Calculated properties

At the rev-vdW-DF2//r2SCAN+rVV10 level, the reaction [C4H9S]* + HfI4 → I* + [C4H9S]HfI3 at a full inhibitor layer of butanethiol (bound by BuSH + OH* → C4H9S* + H2O; 3.3 per nm²) on amorphous HfO2 with 6.7 OH/nm² (1.19 nm² cell) (remark: not checked against measurements; in the adsorbed product the ligand only bridges to the surface; one patch of a glass that a learned potential made) shows a ΔE_rxn (separated reactants → adsorbed products) of -0.73 eV.
According to ωB97M-V//ωB97X-D3(BJ), gaseous TiCl(OMe)⁻ (doublet, anion of: chloro(methoxo)titanium) has an Eel(quartet) − Eel(doublet) of 0.47 eV.
According to LAK on r2SCAN geometries, a Zn atom (bonded to 4 O at 1.88 to 2.07 Å) in amorphous Ga-Zn mixed oxide with a molar Ga-to-Zn ratio of 1:5 (defect-free, quenched sample 2) (remark: such values missed their lab check; a learned potential made the glass) has a zinc-67 quadrupolar coupling C_Q of -16.2 MHz.
According to transition-state theory on ωB97M-V//r2SCAN+rVV10, the reaction O-SiH(NMe2)2* + H2O2 → O-Si(NMe2)2(OH)* + H2O (oxidant's insertion; following O-H* + SiH(NMe2)3 → O-SiH(NMe2)2* + HNMe2; the grafted Si is bonded to one O of the surface) on α-cristobalite SiO2(101) surface with a single-silanol density of 4.9 nm⁻² (1.63 nm² cell) (remark: not checked against measurements) has a log10 of the rate in s⁻¹ per unoccupied site for gas-phase reactant at 1 Torr crossing the barrier at 100 °C of -9.9, a log10 of the rate in s⁻¹ per unoccupied site for gas-phase reactant at 1 Torr crossing the barrier at 200 °C of -7.5, a log10 of the rate in s⁻¹ per unoccupied site for gas-phase reactant at 1 Torr crossing the barrier at 300 °C of -5.8, a log10 of the rate in s⁻¹ per unoccupied site for gas-phase reactant at 1 Torr crossing the barrier at 400 °C of -4.7, a lg(k/s⁻¹), adsorbed state → TS, at 100 °C of -7.6 and a lg(k/s⁻¹), adsorbed state → TS, at 200 °C of -3.2.